Computed values

ScAg3As2O8 [C2/m], biaxial ε_∥ = +2.4%, (100) plane / r2SCAN (remark: doubtful) / hole mass (harmonic mean over directions) 3.676 m_e
Ba3LaCu4 [P4/mmm] / PET-OMat-S (machine-learned potential) (remark: without LO-TO splitting) / top optical phonon 117 cm-1